Computed values

[GGA-PBEsol] TiSn2S3Se3 (space group P3m1), neutral Se-on-S antisite (site 2 of 3), 36-atom cell, from the pure elements (remark: doubtful: it includes the strain energy of another functional's geometry): formation energy E_f = 0.2 eV